First-principles data

Q: What does PBEsol give for HfNbF6 [Fm-3m] (remark: doubtful: a missing or small moment may come from starting with too little spin, or none)?
A: The enthalpy of formation is -2.97 eV per atom.